{"compound": "film of Au(111) [Fm-3m] on BaWO4(112) [I41/a], coincidence cell 3", "method": "r2SCAN+rVV10 with HSE06 band edges", "remark": "this method failed a lab check: a barrier's change between two metals on one substrate", "n-type Schottky barrier height [eV]": 2.91, "p-type Schottky barrier height [eV]": 3.30}
{"compound": "Ho on AlGaAs2(001)", "method": "r2SCAN with HSE06 band edges", "remark": "this method failed a lab check: a barrier's change between two contacts on one III–V crystal; this method failed a lab check: a barrier's change between two nitrides or other such compounds on Si or Ge; 4f levels left out", "n-type Schottky barrier height [eV]": 0.320, "p-type Schottky barrier height [eV]": 1.42}